Crystal, Symmetry, Theory, Result
CsRbSiSe₂S, C2/m, r²SCAN+SOC, spin splitting of the valence band 0.00 meV; coefficient α of the SOC-induced valence-band spin splitting 0.00 eV Å; conduction-band spin splitting 0.00 meV; spin-splitting parameter α of the conduction band 0.00 eV Å
Ca₆N₃IF₂, P3̄m1, r²SCAN+SOC, spin splitting of the valence band 0.00 meV; coefficient α of the SOC-induced valence-band spin splitting 0.00 eV Å; conduction-band spin splitting 0.00 meV; spin-splitting parameter α of the conduction band 0.00 eV Å
FrSr₂AtO₆, R3, r²SCAN+SOC, spin splitting of the valence band 46 meV; conduction-band spin splitting 3 meV; spin-splitting parameter α of the conduction band 0.12 eV Å
RbKLi2Te2, P4mm, r²SCAN+SOC, spin splitting of the valence band 0.00 meV; conduction-band spin splitting 0.00 meV
GeS, P4₂/mnm, r²SCAN+SOC, spin splitting of the valence band 0.00 meV; coefficient α of the SOC-induced valence-band spin splitting 0.00 eV Å; conduction-band spin splitting 0.00 meV; spin-splitting parameter α of the conduction band 0.00 eV Å
KNa₂AuO₂, Pnnm, r²SCAN+SOC, spin splitting of the valence band 0.00 meV; coefficient α of the SOC-induced valence-band spin splitting 0.00 eV Å; conduction-band spin splitting 0.00 meV; spin-splitting parameter α of the conduction band 0.00 eV Å
NaCaF₃, Pnma, r²SCAN+SOC, spin splitting of the valence band 0.00 meV; coefficient α of the SOC-induced valence-band spin splitting 0.00 eV Å; conduction-band spin splitting 0.00 meV; spin-splitting parameter α of the conduction band 0.00 eV Å
C32H30N6O6V2, P-1, r²SCAN+SOC, spin splitting of the valence band 0.00 meV; coefficient α of the SOC-induced valence-band spin splitting 0.00 eV Å; conduction-band spin splitting 0.00 meV; spin-splitting parameter α of the conduction band 0.00 eV Å
Cs₂SbHCl₆, Cm, r²SCAN+SOC, spin splitting of the valence band 8 meV; conduction-band spin splitting 11 meV; spin-splitting parameter α of the conduction band 0.14 eV Å
CsTlSc₂S₄, P6̄m2, r²SCAN+SOC, spin splitting of the valence band 0.00 meV; conduction-band spin splitting 580 meV
C8H18BrNO2SZn, P-1, r²SCAN+SOC, spin splitting of the valence band 0.00 meV; coefficient α of the SOC-induced valence-band spin splitting 0.00 eV Å; conduction-band spin splitting 0.00 meV; spin-splitting parameter α of the conduction band 0.00 eV Å
RbTl₄F₅, I4/m, r²SCAN+SOC, spin splitting of the valence band 0.00 meV; coefficient α of the SOC-induced valence-band spin splitting 0.00 eV Å; conduction-band spin splitting 0.00 meV; spin-splitting parameter α of the conduction band 0.00 eV Å